Task: estimate the TASK result for an O vacancy with added H and OH near the interface of nitrided SiO2 on the polar faces of 4H-SiC (0.9 Å into the amorphous SiO2 from interface 1, the Si face, (0001), of 4H-SiC against nitrided SiO2) (remark: one site in one model; shallow levels aren't counted; a lower structure may be missing).
Answer: equilibrium defect charge at EF − EV = 0, referenced to the 4H-SiC valence band 2 e and q at EF = E_CBM (4H-SiC) 0.00 e

Task: estimate the transition-state theory with Eckart tunneling on CCSD(T)//ωB97X-D3(BJ) (ωB97X-V for some structures) result for the exchange reaction WH3(O)F(g) + SiH4(g) → WH4(O)(g) + SiH3F(g) (remark: not checked against measurements; its basis overbinds saddles with such heavy atoms, so the barrier is probably too low).
Answer: decadic logarithm of the reaction rate constant in cm³ per molecule per second at 100 °C in the high-pressure limit -21.2, decadic logarithm of the reaction rate constant in cm³ per molecule per second at 200 °C in the high-pressure limit -19.6, decadic logarithm of the reaction rate constant in cm³ per molecule per second at 300 °C in the high-pressure limit -18.5 and decadic logarithm of the reaction rate constant in cm³ per molecule per second at 400 °C in the high-pressure limit -17.7